Calculated properties

1. monoclinic CdZnSSe (space group Cm), -0.5% equibiaxial strain in (001): PBEsol minimum optical phonon frequency ω_min at the Γ point (imaginary modes negative) 39.58 cm-1
2. ZrCoNiZn (space group F-43m): MACE-MPA-0 (machine-learned potential) minimum optical phonon frequency ω_min at the Γ point (imaginary modes negative) 164.9 cm-1
3. Ir2C (space group Pnnm): r2SCAN minimum optical phonon frequency ω_min at the Γ point (imaginary modes negative) 76.21 cm-1
4. tetragonal Ga2In2Ba (space group I4/mmm), +3.6% biaxial strain parallel to (110), zero out-of-plane strain: PBEsol minimum optical phonon frequency ω_min at the Γ point (imaginary modes negative) 42.59 cm-1
5. B2Al2P3As (space group P3m1): PBEsol minimum optical phonon frequency ω_min at the Γ point (imaginary modes negative) 78.39 cm-1
6. rhombohedral GaW2C (space group R3m): PBEsol minimum optical phonon frequency ω_min at the Γ point (imaginary modes negative) 99.06 cm-1
7. rhombohedral AlRh3Sr2 (space group R-3m): PET-OMat-S (machine-learned potential) minimum optical phonon frequency ω_min at the Γ point (imaginary modes negative) 58.94 cm-1
8. trigonal PbSrTeO6 (space group P312), shear strain of +3% between the [0001] and [11-20] directions: r2SCAN minimum optical phonon frequency ω_min at the Γ point (imaginary modes negative) 88.17 cm-1, average high-frequency dielectric constant 3.625, orientationally averaged refractive index in the long-wavelength limit 1.904
9. Hf2TaSe4Te2 (space group P3m1), +1% uniaxial strain along [1-100]: rVV10 minimum optical phonon frequency ω_min at the Γ point (imaginary modes negative) 17.85 cm-1
10. orthorhombic CuZnAu4Cd2Ba2 (space group C222): PET-MAD-S 1.6 (machine-learned potential) minimum optical phonon frequency ω_min at the Γ point (imaginary modes negative) 26.62 cm-1
11. rhombohedral Ba2TlKBr6 (space group R3): PET-MAD-S 1.6 (machine-learned potential) minimum optical phonon frequency ω_min at the Γ point (imaginary modes negative) 30.33 cm-1
12. tetragonal AuSr2Sb (space group P4/mmm): LDA minimum optical phonon frequency ω_min at the Γ point (imaginary modes negative) 41.57 cm-1
13. tetragonal Zn4S3Se (space group P-4m2), pressurized to 4 GPa: Stillinger-Weber (force field) minimum optical phonon frequency ω_min at the Γ point (imaginary modes negative) 90.04 cm-1
14. tetragonal tungsten oxytetrachloride (space group I4), -0.5% equibiaxial strain in (001): rVV10 minimum optical phonon frequency ω_min at the Γ point (imaginary modes negative) 86.76 cm-1
15. monoclinic MoNbSi4 (space group C2/m): r2SCAN minimum optical phonon frequency ω_min at the Γ point (imaginary modes negative) 199.4 cm-1
16. wurtzite boron phosphide (space group P63mc), uniaxially strained by +1.6% along [11-20]: r2SCAN minimum optical phonon frequency ω_min at the Γ point (imaginary modes negative) 223.2 cm-1